Calculated properties

crystal & symmetry & method & absolute c-axis piezoelectric strain coefficient d_33 [pC/N] \\
\hline
ordered Na0.25Li0.75I & Pmn21 & r2SCAN+rVV10, for one domain at 0 K & 30.7 \\
zirconyl sulphate & I-4m2 & PBEsol, for one domain at 0 K & 0.0 \\